| formula | symmetry | system | theory | separation between the chromium atom and each of its 3 nearest oxygen atoms [Å] | harmonic chromium–oxygen stretch constant for the 3 closest oxygen atoms [eV/Å²] | separation between chromium and its 4th closest neighboring oxygen atom [Å] | Cr–O stretching force constant for the 4th nearest O atom [eV/Å²] | separation between chromium and its 5th closest neighboring oxygen atom [Å] | Cr–O stretching force constant for the 5th nearest O atom [eV/Å²] |
|---|---|---|---|---|---|---|---|---|---|
| ZnInGaO₄ | R3m | Ga-site Cr, modeled as ordered, net defect charge +1 e, N↑ − N↓ = 2 | r2SCAN | 1.81 | 14.9 | 1.94 | 4.0 | 1.97 | 3.6 |